Computed values

Crystal	Case	Method	Remark	Result
transition state of the gas-phase ligand exchange Ru(Me-amd)2(CO)2 + SiH2I2 → Ru(Me-amd)I(CO)2 + SiH2IN(C(CH3)(NCH3))(CH3)	singlet path; Me-amd: N,N'-dimethylacetamidinate	ωB97X-D3(BJ)	-	d(Si–N) of the forming bond 1.77 Å; Mayer bond order of the developing silicon–nitrogen bond 0.91
the second transition state in the aqueous cleavage of the Si-N bond of Si(NH2)3-NH2 (a cluster model of silicon nitride) by OH⁻	6 further explicit waters, etchant at 1 mol/L, associative path; at this point: H transfer	B3LYP-D4/C-PCM	-	Si-N bond distance (bond to the leaving group) 1.772 Å; imaginary frequency magnitude 945 cm^-1
second TS of aqueous Si–N bond scission by the H3PO4/H3O⁺ pair in Si(CH3)(NH2)2-NHSiH3 (a molecular model of SiCN)	3 further explicit waters, etchant at 1 mol/L, its parts already together, associative path; at this point: H transfer	B3LYP-D4/C-PCM	-	Si-N bond distance (bond to the leaving group) 1.795 Å; imaginary frequency magnitude 972 cm^-1
first transition state in the aqueous cleavage of the Si-N bond of Si(CH3)(NH2)2-NHSiH3 (a cluster model of SiCN) by HF with H3PO4	3 further explicit waters, etchant at 1 mol/L, its parts already together, associative path; at this point: Si-F forms	B3LYP-D4/C-PCM	-	Si-N bond distance (bond to the leaving group) 1.689 Å; imaginary frequency magnitude 98 cm^-1; incipient Si–F bond length 2.390 Å; angle between the incoming and leaving groups at the reaction center 77 degrees
second TS of Si-N bond scission by H3PO4 in aqueous solution (Si(NH2)2(OH)-NHSiH3 cluster model of silicon nitride)	no further explicit waters, etchant at 1 mol/L, associative path; at this point: H transfer	B3LYP-D4/C-PCM	the vibrations don't confirm a saddle	Si-N bond distance (bond to the leaving group) 1.734 Å; imaginary frequency magnitude 19 cm^-1
first intermediate (INT1) of NH3-promoted hydrolytic Si–N scission in the SiN_x model cluster Si(NHSiH3)F2-NHSiH3 in water	3 further explicit waters, etchant at 1 mol/L, associative path; at this point: adduct	B3LYP-D4/C-PCM	-	Si-N bond distance (bond to the leaving group) 1.734 Å; Si-O bond length (entering group) 1.711 Å; bond angle between the newly attached and departing groups 118 degrees
intermediate no. 3 in the hydrolytic cleavage, with NH3 assistance, of the Si-N bond of Si(NH2)F2-N(SiH3)2, a silicon-nitride cluster model, in water	3 further explicit waters, etchant at 1 mol/L, associative path; at this point: adduct	B3LYP-D4/C-PCM	-	Si-N bond distance (bond to the leaving group) 1.740 Å; Si-O bond length (entering group) 1.648 Å; bond angle between the newly attached and departing groups 125 degrees
transition state of the first step of aqueous silicon–nitrogen bond cleavage by H3PO4 in the silicon nitride model compound Si(NH2)2(OH)–NHSiH3	1 further explicit water, etchant at 1 mol/L, associative path; at this point: Si-O forms and H transfer	B3LYP-D4/C-PCM	the vibrations don't confirm a saddle	Si-N bond distance (bond to the leaving group) 1.691 Å; imaginary frequency magnitude 24 cm^-1; incipient Si–O bond length 3.262 Å; angle between the incoming and leaving groups at the reaction center 73 degrees
Si(OH)3-N(CH3)SiH3 cluster model of SiCN at the fourth transition state of its aqueous Si-N bond cleavage by F⁻	3 further explicit waters, etchant at 1 mol/L, associative path; at this point: Si-N breaks	B3LYP-D4/C-PCM	-	Si-N bond distance (bond to the leaving group) 2.353 Å; imaginary frequency magnitude 175 cm^-1
first transition state in the aqueous cleavage of the Si-N bond of Si(NHSiH3)(NH2)2-NHSiH3 (a cluster model of silicon nitride) by two HF	3 further explicit waters, etchant at 1 mol/L, its parts already together, associative path; at this point: Si-F forms and H transfer	B3LYP-D4/C-PCM	-	Si-N bond distance (bond to the leaving group) 1.705 Å; imaginary frequency magnitude 66 cm^-1; incipient Si–F bond length 2.567 Å; angle between the incoming and leaving groups at the reaction center 79 degrees
fourth intermediate in the aqueous cleavage of the Si-N bond of Si(NH2)2(OH)-NH2 (a cluster model of silicon nitride) by HF with H3PO4	3 further explicit waters, etchant at 1 mol/L, its parts already together, associative path; at this point: adduct	B3LYP-D4/C-PCM	-	Si-N bond distance (bond to the leaving group) 1.907 Å; Si-F bond length (entering group) 1.628 Å; bond angle between the newly attached and departing groups 89 degrees
the second intermediate in the aqueous cleavage of the Si-N bond of Si(OH)3-N(CH3)SiH3 (a cluster model of SiCN) by water (helped by H3PO4)	3 further explicit waters, etchant at 1 mol/L, associative path; at this point: adduct	B3LYP-D4/C-PCM	-	Si-N bond distance (bond to the leaving group) 2.009 Å
first transition state in the aqueous cleavage of the Si-N bond of SiCl(OH)2-NHSiH3 (a cluster model of nitride with leftover Cl) by HF with H3PO4	3 further explicit waters, etchant at 1 mol/L, its parts already together, associative path; at this point: Si-O forms and H transfer	B3LYP-D4/C-PCM	-	Si-N bond distance (bond to the leaving group) 1.703 Å; imaginary frequency magnitude 125 cm^-1; incipient Si–O bond length 2.249 Å; angle between the incoming and leaving groups at the reaction center 81 degrees
first transition state in the aqueous cleavage of the Si-N bond of Si(CH3)2(NH2)-NHSiH3 (a cluster model of SiCN) by HF with HCl	3 further explicit waters, etchant at 1 mol/L, its parts already together, associative path; at this point: Si-F forms and 3 H transfers	B3LYP-D4/C-PCM	-	Si-N bond distance (bond to the leaving group) 1.743 Å; imaginary frequency magnitude 172 cm^-1; incipient Si–F bond length 2.330 Å; angle between the incoming and leaving groups at the reaction center 79 degrees
fourth transition state in the aqueous cleavage of the Si-N bond of Si(NH2)2(OH)-NHSiH3 (a cluster model of silicon nitride) by H3PO4	6 further explicit waters, etchant at 1 mol/L, associative path; at this point: H transfer	B3LYP-D4/C-PCM	-	Si-N bond distance (bond to the leaving group) 1.811 Å; imaginary frequency magnitude 774 cm^-1
the first intermediate in the aqueous cleavage of the Si-N bond of Si(OH)3-NHSiH3 (a cluster model of silicon nitride) by acid hydrolysis with H3O⁺	4 further explicit waters, etchant at 1 mol/L, associative path; at this point: adduct	B3LYP-D4/C-PCM	-	Si-N bond distance (bond to the leaving group) 1.953 Å
second intermediate in the aqueous cleavage of the Si-N bond of Si(NHSiH3)(OH)2-NHSiH3 (a cluster model of silicon nitride) by HO2⁻ (keeping its O-O bond)	3 further explicit waters, etchant at 1 mol/L, associative path; at this point: adduct	B3LYP-D4/C-PCM	-	Si-N bond distance (bond to the leaving group) 2.089 Å
the intermediate in the aqueous cleavage of the Si-N bond of Si(OSiH3)2(NH2)-NHSiH3 (a cluster model of silicon oxynitride) by OH⁻ with N(CH3)4⁺	3 further explicit waters, etchant at 1 mol/L, its parts already together, associative path; at this point: adduct	B3LYP-D4/C-PCM	-	Si-N bond distance (bond to the leaving group) 1.741 Å
the first intermediate in the aqueous cleavage of the Si-N bond of Si(OH)3-NHSiH3 (a cluster model of silicon nitride) by F⁻	2 further explicit waters, etchant at 1 mol/L, associative path; at this point: adduct	B3LYP-D4/C-PCM	-	Si-N bond distance (bond to the leaving group) 1.737 Å; Si-F bond length (entering group) 1.783 Å; bond angle between the newly attached and departing groups 88 degrees
third intermediate in the aqueous cleavage of the Si-N bond of Si(NH2)3-NH2 (a cluster model of silicon nitride) by acid hydrolysis with H3O⁺	4 further explicit waters, etchant at 1 mol/L, associative path; at this point: adduct	B3LYP-D4/C-PCM	-	Si-N bond distance (bond to the leaving group) 1.714 Å; Si-O bond length (entering group) 1.664 Å; bond angle between the newly attached and departing groups 121 degrees
fourth transition state in the aqueous cleavage of the Si-N bond of Si(NH2)F2-NHSiH3 (a cluster model of silicon nitride) by HF with HCl	3 further explicit waters, etchant at 1 mol/L, its parts already together, associative path; at this point: Si-N breaks and H transfer	B3LYP-D4/C-PCM	-	Si-N bond distance (bond to the leaving group) 3.099 Å; imaginary frequency magnitude 72 cm^-1
the seventh intermediate in the aqueous cleavage of the Si-N bond of Si(NH2)3-N(SiH3)2 (a cluster model of silicon nitride) by HF with H3PO4	3 further explicit waters, etchant at 1 mol/L, its parts already together, associative path; at this point: adduct	B3LYP-D4/C-PCM	-	Si-N bond distance (bond to the leaving group) 1.739 Å; Si-O bond length (entering group) 1.630 Å; bond angle between the newly attached and departing groups 120 degrees
second intermediate species in Si–N bond rupture via H3PO4 attack on SiF3-N(SiH3)2 (a molecular model of silicon nitride) in water	6 further explicit waters, etchant at 1 mol/L, associative path; at this point: adduct	B3LYP-D4/C-PCM	-	Si-N bond distance (bond to the leaving group) 1.953 Å; Si-O bond length (entering group) 1.657 Å; bond angle between the newly attached and departing groups 88 degrees
intermediate in the aqueous cleavage of the Si-N bond of Si(OSiH3)3-NHSiH3 (a cluster model of silicon oxynitride) by H3PO4 with H3O⁺	3 further explicit waters, etchant at 1 mol/L, its parts already together, associative path; at this point: adduct	B3LYP-D4/C-PCM	-	Si-N bond distance (bond to the leaving group) 2.005 Å